Computed values

Task: estimate the r2SCAN+rVV10 result for CsMgAsCl$_{6}$ in P312, no. 149.
Answer: electric field gradient (EFG) V$_{zz}$ at cesium nuclei -7.80 ×10²¹ V/m², asymmetry parameter of the electric field gradient at Cs 0.00, abs(C$_{Q}$) for Cs 0.647 MHz, highest ν$_{NQR}$(Cs) 0.139 MHz, electric field gradient (EFG) V$_{zz}$ at magnesium nuclei 0.043 ×10²¹ V/m² and asymmetry parameter of the electric field gradient at Mg 0.00

Task: estimate the r²SCAN result for BaIr$_{2}$Si$_{2}$ in Fddd, no. 70.
Answer: ΔH$_{f}$ -0.89 eV atom⁻¹